DFT results

α-BeO, -1.5% biaxial strain in the (0001) plane, other dimensions held
functional: PBEsol
energy difference ΔE with respect to the unstrained lattice: 6.198 meV per atom
mean biaxial stress (tension positive): -9.054 GPa

cubic ZnS, +1.2% biaxial strain in the (001) plane
functional: SevenNet-0 (machine-learned potential)
energy difference ΔE with respect to the unstrained lattice: 1.588 meV per atom
mean biaxial stress (tension positive): 1.037 GPa